Ge, Fe$_{i}$, at the measured lattice, charge +1, spin 3/2, about C3v symmetry, nucleus: Ge with 4 Ge at 2.45 to 2.53 Å and 1 Fe at 2.79 Å, 2.79 Å from the atom with the most spin, mean of 3 alike / PBEsol on HSE06 geometries (remark: the isotropic part lacks core polarization) / isotropic ⁷³Ge hyperfine constant: -3.83 MHz / b(⁷³Ge) (hyperfine tensor with A∥ = a + 2b): -0.52 MHz
uncharged 180° domain wall in the SnS-prototype GeS monolayer, at +2% strain along the armchair axis with the other axis held, started on a row with an upper metal, two walls per 6 cells / DFT (LDA) (remark: not checked against measurements; the wall may be at a saddle, and functionals differ widely) / domain wall energy (negative if stripe domains are favored): 71.77 meV/Å / maximum polar displacement within a domain as a fraction of the single-domain value: 0.93
extra Ni atom in porous organosilicate glass (SiCOH) with two methyl groups to three Si, q = +1, cell-to-cell mean / DD-PBE0 on r2SCAN geometries (remark: not checked against measurements; the glass is a bond-switching model) / energy barrier to migrate 10 Å from the most stable site: 1.05 eV
outward diffusion of P at the Mo(110) surface, 1.8 P atoms/nm², from its most stable site up to 2.15 Å deep to that on the surface / BEEF-vdW on rescaled rev-vdW-DF2 geometries (remark: not checked against measurements; metastable, as a structure with a displaced host atom lies over 1 eV lower; the saddle leads to a state with a displaced host atom; not the effective barrier, as the route passes a lower minimum that would trap the atom) / transition-state energy relative to the initial state, excluding zero-point energy: 0.00 eV
bare Ir(111), band of the bend of SiH bonded to three Ir (the higher in wavenumber of 2 such; one mode per cell) at the reacting site after the step SiH2Cl* → SiH2* + Cl* (earlier: SiH2Cl2 dissociates at its bond to Cl), 1.0 nm² cell / rev-vdW-DF2 (remark: such values missed their lab check in r2SCAN+rVV10; one H had left the Si atom beforehand, which the equation doesn't show; the product may have lower forms) / harmonic frequency: 564 1/cm
Si0.5Ge0.5(100)-(2×1), with one H on each dimer atom, recoil ejection of SiH from the surface, kick along the outward normal to the group SiH as a whole, which has 2 Si-Ge and 1 Si-Si bonds to the surface and whose Si lies 1.50 Å below the highest atom, 1.22 nm² cell at 0 K / DFT (r2SCAN) (remark: not checked against measurements) / energy cost of removing a neutral SiH group with both fragment and surface held rigid: 6.76 eV
Al1 N1, Zn$_{Al}$, charge +1, spin 1, about Cs symmetry, nucleus: Zn with 4 N at 1.92 to 2.15 Å, part of the defect, 2.12 Å from the atom with the most spin / hybrid DFT (HSE06) (remark: the isotropic part lacks core polarization) / ⁶⁷Zn principal hyperfine coupling constant (smallest in magnitude): -65.8 MHz / intermediate-magnitude principal value of the ⁶⁷Zn hyperfine tensor: -67.6 MHz / largest-magnitude principal value of the ⁶⁷Zn hyperfine tensor: -73.2 MHz
amorphous oxide of In and Ga in the atomic ratio 2:1, O atom (bonded to 3 In and 1 Ga at 1.88 to 2.42 Å), quenched structure 6, no defects / DFT (r2SCAN) (remark: such values missed their lab check; a learned potential made the glass) / oxygen-17 quadrupolar coupling C_Q: 2.36 MHz / electric-field-gradient (EFG) asymmetry η: 0.31
α-Al$_{2}$O$_{3}$(0001) (hydroxylated, bridging OH: 15.3 nm⁻²), band of the O-H stretch of weakly hydrogen-bonded OH bonded to two Al (the lower in wavenumber of 2 such; one mode per cell) at the reacting site before the step O-H* + O-SiMe2(NMe2)* → (O)2SiMe2* + HNMe2 (earlier: SiMe2(NMe2)2 binds at O-H and loses NMe2 as HNMe2), A$_{cell}$ = 1.4 nm² / DFT (PBEsol) (remark: not checked against measurements) / IR intensity per cell with the field normal to the surface: 29 km/mol
amorphous oxide of In and Zn in the atomic ratio 2:1, O atom (bonded to 3 In and 1 Zn; 3.83 Å from the defect) at interstitial H (charge -1; as a hydroxyl; nearest metals In at 2.4 Å, In at 2.6 Å, Zn at 2.7 Å, Zn at 2.7 Å and In at 2.8 Å) / DFT (r2SCAN) (remark: such values missed their lab check; a learned potential made the glass; it may ionize in a larger cell; metals trap two of the electrons, and in HSE06 such forms are almost never as stable as charge +1) / oxygen-17 quadrupolar coupling C_Q: 2.10 MHz / electric-field-gradient (EFG) asymmetry η: 0.53
bare NiAl(110), ordered monolayer of the thiol C8H18S (R-SH → RS* + ½ H2, R = octyl), 3.46 molecules per nm², 2 per cell / optB88-vdW on rev-vdW-DF2 geometries (remark: not checked against measurements; noisy by about 0.05 eV) / WF of the uncoated surface: 4.89 eV
rutile TiO$_{2}$ (P4$_{2}$/mnm), Mn$_{Ti}$, total spin moment of 4 μB in the +1 charge state and 3 μB in the 0 charge state / HISS (remark: the same atoms are lower as another defect; depends on the cell's size) / configuration coordinate displacement ΔQ for the +1/0 transition: 2.82 amu^½ Å / maximum displacement of any atom between the q = +1 and q = 0 geometries: 0.22 Å
nickel interstitial in amorphous Nb$_{2}$O$_{5}$, charge state 0, averaged over the lowest-energy site in each cell / PBEsol on r2SCAN geometries (remark: not checked against measurements; a learned potential made the glass; charge or spin leaves the guest in some cells; an electronic state is unsure; this method may prefer other sites) / solution energy relative to bulk Ni: 1.39 eV / E$_{sol}$ vs. isolated Ni atom: -4.07 eV
reaction Ni(Me-amd)2(g) + SiH4(g) → Ni(s) + [CH3][N]1[SiH]2[N]([CH3])[C]12[CH3](g) + C2H6(g) + 2 CH2NH(g), Me-amd: N,N'-dimethylacetamidinate / CCSD(T) with measured sublimation enthalpies / reaction enthalpy at 298 K: 0.72 eV
polar orthorhombic (Pca21) Hf0.5Zr0.5O2 with Ga on 6.25% of the cation sites and P on 6.25% of the cation sites, stress-free, one quasi-random Hf14Zr14Ga2P2O64 cell, uniform polarization reversal through the tetragonal structure / HSE06 on r2SCAN+rVV10 geometries (remark: not checked against measurements; the tetragonal structure is distorted; the reversed state isn't stable) / barrier to the t-phase: 39.0 meV per formula unit
B2 Ta1 (P6/mmm), Cl at a vacancy trap on the B sublattice, Cl coordinated by 1 B / DFT (r2SCAN) (remark: not checked against measurements; the real crystal is probably full of vacancies, unlike this ideal one; the small cell strains the interstitial, raising its energy) / vacancy trapping energy of interstitial chlorine neglecting zero-point energy (positive when trapping is favorable): 2.44 eV / E$_{b}$ of interstitial Cl to the vacancy (with ZPE, E$_{b}$ > 0 for attraction): 2.47 eV